diffusion of the Si self-interstitial along the Σ9 (221)[1-10] symmetric tilt grain boundary in fluorite CoSi2 was studied in PBEsol (remark: not checked against measurements; the defect's lowest form includes an antisite, and might come apart), where its defect segregation energy, E_seg, from the CoSi2 bulk to the boundary (negative for attraction) equals -0.64 eV.